First-principles data

When Pd$_5$AuGe (P4/mmm) is calculated with r²SCAN, the Pd-4d N(E$_F$) per eV per Pd atom is 0.27, the Au-5d N(E$_F$) per eV per Au atom is 0.19, the Ge-4s N(E$_F$) per eV per Ge atom is 0.085 and the Ge-4p N(E$_F$) per eV per Ge atom is 0.30. We ran r²SCAN on Nb$_3$MoGa (Imma) and found that its gallium 4p occupation number per atom is 2.3 and its occupied Ga 4p band centre relative to E$_F$ is -2.96 eV. We ran r2SCAN+rVV10 on Ca5Sb2As2 (Cmce) and found that its average QTAIM charge of Ca is 1.40 e, its average QTAIM charge of Sb is -1.43 e and its average QTAIM charge of As is -2.06 e. When C$_{20}$H$_{10}$F$_6$ (C2/c) is calculated with r2SCAN+rVV10, the average Bader volume of C is 9.9 Å3, the average Bader volume of H is 6.8 Å3 and the average Bader volume of F is 15.5 Å3.